Calculated properties

At the GGA-PBE level, the Cu$_{2}$PbS$_{4}$Zn (100) surface (space group I$\bar{4}$, No. 82) (slab thickness = 5.5 Å) shows an ionization energy of 4.97 eV.
According to LDA, a (100) film of NiGe (about 8 Å thick, with Si for the outermost Ge) (remark: doubtful) has a DOS near E$_{F}$ (about ±0.2 eV) of 0.582 states/eV per atom.